anatase (TiO$_{2}$), oxygen–titanium divacancy (V$_\text{O}$–V$_\text{Ti}$), charge -2; r²SCAN (remark: such values missed their lab check; HSE06 may give another structure); initial-state O 1s BE shift vs. pristine bulk (one atom, 2.0 Å from defect center) -0.44 eV; initial-state E$_{B}$(defective) − E$_{B}$(pristine) for O 1s, averaged over 2 atoms 2.2 Å from the defect center -0.49 eV; initial-state O 1s BE shift vs. pristine bulk (one atom, 2.7 Å from defect center) -0.73 eV; initial-state O 1s BE shift vs. pristine bulk (one atom, 2.9 Å from defect center) -0.45 eV; initial-state O 1s BE shift vs. pristine bulk (one atom, 3.1 Å from defect center) 0.14 eV; initial-state O 1s BE shift vs. pristine bulk (one atom, 3.3 Å from defect center) -0.03 eV
α-quartz SiO$_{2}$ (space group P3$_{2}$21, #154), C–vacancy complex (C$_\text{Si}$–V$_\text{Si}$), charge 0; r²SCAN (remark: such values missed their lab check); initial-state O 1s core-level binding-energy shift relative to the perfect crystal (single atom 1.5 Å from the defect center, lower value of the 2 inequivalent sites at that distance) 2.34 eV; O 1s BE(defective) − BE(pristine), initial state only, single atom, higher-valued of 2 kinds of site at 1.5 Å from the defect centre 3.52 eV; initial-state O 1s BE shift vs. pristine bulk (one atom, 1.7 Å from defect center) 0.10 eV; initial-state O 1s BE shift vs. pristine bulk (one atom, 1.8 Å from defect center) 1.23 eV; initial-state O 1s BE shift vs. pristine bulk (one atom, 3.2 Å from defect center) -0.03 eV; initial-state O 1s BE shift vs. pristine bulk (one atom, 3.3 Å from defect center) 0.24 eV
beta-Ga2O3 (space group C2/m), F on O's site next to a vacancy of Ga, charge -2, on the Ga site with 4 O at 1.84 to 1.87 Å, the Ga site with 4 O at 1.84 to 1.87 Å, the Ga site with 4 O at 1.84 to 1.87 Å and the O site with 3 Ga at 1.84 to 1.94 Å; r²SCAN (remark: such values missed their lab check); initial-state O 1s core-level binding-energy shift relative to the perfect crystal (single atom 1.6 Å from the defect center, lower value of the 2 inequivalent sites at that distance) -1.24 eV; oxygen 1s initial-state chemical shift in binding energy, referenced to the perfect lattice and averaged over the 2 atoms in the higher-valued of 2 distinct sets lying 1.6 Å from the centre of the defect -0.55 eV; initial-state O 1s BE shift vs. pristine bulk (one atom, 2.5 Å from defect center) -1.19 eV; initial-state E$_{B}$(defective) − E$_{B}$(pristine) for O 1s, averaged over 2 atoms 2.6 Å from the defect center -1.02 eV; initial-state O 1s BE shift vs. pristine bulk (one atom, 2.7 Å from defect center) -1.28 eV; initial-state O 1s BE shift vs. pristine bulk (one atom, 3.4 Å from defect center) -1.32 eV
hafnon (HfSiO$_{4}$), O vacancy, charge +2; r²SCAN (remark: such values missed their lab check); initial-state O 1s BE shift vs. pristine bulk (one atom, 2.3 Å from defect center) 0.88 eV; initial-state O 1s BE shift vs. pristine bulk (one atom, 2.4 Å from defect center) 1.09 eV; O 1s BE(defective) − BE(pristine), initial state only, 2-atom mean for the lower-valued of 2 kinds of site at 2.7 Å from the defect centre 0.42 eV; oxygen 1s initial-state chemical shift in binding energy, referenced to the perfect lattice and averaged over the 2 atoms in the higher-valued of 2 distinct sets lying 2.7 Å from the centre of the defect 0.61 eV; initial-state E$_{B}$(defective) − E$_{B}$(pristine) for O 1s, averaged over 2 atoms 2.8 Å from the defect center 0.73 eV; initial-state E$_{B}$(defective) − E$_{B}$(pristine) for O 1s, averaged over 2 atoms 3.0 Å from the defect center 0.55 eV
sapphire (Al$_{2}$O$_{3}$), Cl–O complex (Cl$_\text{O}$–O$_\text{i}$), charge -1; r²SCAN (remark: such values missed their lab check); initial-state O 1s BE shift vs. pristine bulk (one atom, 4.3 Å from defect center) -0.89 eV; initial-state O 1s BE shift vs. pristine bulk (one atom, 6.2 Å from defect center) -0.85 eV; initial-state O 1s BE shift vs. pristine bulk (one atom, 6.4 Å from defect center) -0.80 eV
HfZrO$_{4}$ (space group Pc, #7), Al–Al complex (Al$_\text{Hf}$–Al$_\text{Zr}$), polar orthorhombic phase, Hf and Zr in alternate (001) planes, charge -2; r²SCAN (remark: such values missed their lab check); initial-state O 1s core-level binding-energy shift relative to the perfect crystal (single atom 3.2 Å from the defect center, lower value of the 2 inequivalent sites at that distance) -0.86 eV; O 1s BE(defective) − BE(pristine), initial state only, single atom, higher-valued of 2 kinds of site at 3.2 Å from the defect centre -0.56 eV; initial-state O 1s BE shift vs. pristine bulk (one atom, 3.4 Å from defect center) -0.41 eV; initial-state O 1s BE shift vs. pristine bulk (one atom, 3.7 Å from defect center) -0.42 eV; initial-state O 1s BE shift vs. pristine bulk (one atom, 3.8 Å from defect center) -0.55 eV; initial-state E$_{B}$(defective) − E$_{B}$(pristine) for O 1s, averaged over 2 atoms 3.9 Å from the defect center -0.37 eV
monoclinic ZrO$_{2}$ (space group P2$_{1}$/c, #14), N–Si complex (N$_\text{O}$–Si$_\text{Zr}$), charge +3, on the O site with 3 Zr at 2.05 to 2.16 Å; r²SCAN (remark: such values missed their lab check); initial-state O 1s core-level binding-energy shift relative to the perfect crystal (single atom 1.9 Å from the defect center, lower value of the 2 inequivalent sites at that distance) 2.07 eV; O 1s BE(defective) − BE(pristine), initial state only, single atom, higher-valued of 2 kinds of site at 1.9 Å from the defect centre 2.45 eV; initial-state O 1s BE shift vs. pristine bulk (one atom, 2.2 Å from defect center) 0.78 eV; initial-state O 1s BE shift vs. pristine bulk (one atom, 2.3 Å from defect center) 0.88 eV; initial-state E$_{B}$(defective) − E$_{B}$(pristine) for O 1s, averaged over 2 atoms 2.7 Å from the defect center 0.90 eV; initial-state O 1s core-level binding-energy shift relative to the perfect crystal (single atom 3.1 Å from the defect center, lower value of the 2 inequivalent sites at that distance) 0.59 eV
cubic Y$_{2}$O$_{3}$ (space group Ia$\bar{3}$, #206), N-on-O substitution, charge -1; r²SCAN (remark: such values missed their lab check); initial-state E$_{B}$(defective) − E$_{B}$(pristine) for O 1s, averaged over 4 atoms 3.0 Å from the defect center -0.35 eV; initial-state O 1s BE shift vs. pristine bulk (one atom, 3.2 Å from defect center) -0.36 eV; initial-state E$_{B}$(defective) − E$_{B}$(pristine) for O 1s, averaged over 4 atoms 3.5 Å from the defect center -0.30 eV; initial-state E$_{B}$(defective) − E$_{B}$(pristine) for O 1s, averaged over 2 atoms 3.7 Å from the defect center -0.29 eV